First-principles data

Within DFT (PBEsol), ZrMoSi (space group Pnma) is found to have a density of states within about 0.4 eV of the Fermi level of 0.474 states/eV per atom.
Within HSE12s, PuB12 (space group Fm-3m) ([001] axis strained by +3%, remaining dimensions unchanged) is found to have a net magnetic moment of 0.37 μB/atom.
CsRbK4Cl6 (space group C2/m) was studied in PET-OMat-S (machine-learned potential), where its lowest optical phonon at the zone centre (negative if imaginary) equals 40.77 cm⁻¹.
Within CHGNet 0.3.0 (machine-learned potential), V5Mo3 (space group P4/mmm) (uniaxial strain ∥ [001]: +1.2%) is found to have a volume of 14.2 Å³/atom.
Mn2CuC (space group R-3m) was studied in PET-OMat-S (machine-learned potential), where its lowest optical phonon at the zone centre (negative if imaginary) equals 105.5 cm⁻¹.
Within GW (G₀W₀@r2SCAN), PbLaAgS2Se (space group Cmcm) is found to have a calculated band gap of 2.10 eV.
Within HISS, Ta2Si (space group I4/mcm) (+1.6% uniaxial strain along [100], other dimensions held) is found to have a calculated band gap of 0.00 eV. In experiments on unstrained Ta2Si (I4/mcm), the band gap is 0 eV (metallic, no gap).
Within SCAN, Y2Si2O7 (space group Fd-3m) (+1% uniaxial strain along [110]) is found to have a calculated band gap of 5.50 eV.
Within PET-OMat-S (machine-learned potential), NiGa2P3 (space group Cm) is found to have a bulk modulus of 80 GPa.
vacancy-ordered double perovskite Rb2SeBr6 (space group Fm-3m) (uniaxial strain ∥ [111]: +2.4%) was studied in DFT (PBEsol), where its energy relative to the unstrained cell equals 1.114 meV/atom and its uniaxial stress, positive in tension equals 0.484 GPa.
PtNi3Si2 (space group P-6m2) (at 4.5 gigapascals) was studied in TM, where its volume equals 11.5 Å³/atom.
Within LDA+SOC, MnGaGe (space group P4/nmm) (+1.2% biaxial strain parallel to (001)) is found to have a net magnetic moment of 0.52 μB/atom. Measurements on unstrained MnGaGe (Cu2Sb type, P4/nmm) find a saturation moment per atom of 0.553 μB.
Within rVV10, C4Br4S3 (space group P-1) (at 1 GPa) (remark: doubtful: two programs disagree under rVV10) is found to have a hole mass (harmonic mean over directions) of 2.663 m_e.
Within HSE06 hybrid DFT, AgAlGeS4 (space group C2) is found to have a median energy of the optical transitions of 7.212 eV.
Within r2SCAN meta-GGA, Yb2AgAuIn4 (space group Amm2) (uniaxial strain ∥ [010]: +3%) is found to have a longest distance from Ag to its first shell of neighbours of 3.303 Å and a mean transverse strain of -0.959 %.
Ca2Au2GaSn3 (space group Cm) (at 0.5 GPa) was studied in r2SCAN meta-GGA, where its density of states within about 0.2 eV of the Fermi level equals 0.278 states/eV per atom.
Within HISS, BaCaMnO4 (space group I4mm) (keeping the BaSrMnO4 lattice) is found to have a calculated band gap of 2.68 eV.
Within r2SCAN meta-GGA, AlAuF6 (space group R-3) (remark: doubtful: a missing or small moment may come from starting with too little spin, or none) is found to have a density of states within about 0.2 eV of the Fermi level of 1.281 states/eV per atom.
Ta2TiWCo8 (space group P-4m2) was studied in DFT (PBEsol), where its net magnetic moment equals 0.19 μB/atom.
Cs2LuInI6 (space group P4/mmm) (P4/mmm ordering, 33% unlike pairs) was studied in SevenNet-l3i5+D3(BJ) (machine-learned potential), where its volume equals 47.4 Å³/atom.
Ba2Pt4GeSb3 (space group P-4m2) (+1.6% biaxial strain in the (110) plane) was studied in MACE-MPA-0 (machine-learned potential), where its energy relative to the unstrained cell equals 3.144 meV/atom and its mean in-plane stress, positive in tension equals 1.290 GPa.
NaSrCoH6 (space group F-43m) was studied in r2SCAN meta-GGA, where its calculated smallest direct gap equals 2.477 eV.
Within HSEsol, La3Au2Si4 (space group C2/m) is found to have a volume of 22.2 Å³/atom.
Within r2SCAN meta-GGA, Ir4AuSn5 (space group P4/mmm) (remark: doubtful) is found to have a density of states within about 0.2 eV of the Fermi level of 0.565 states/eV per atom.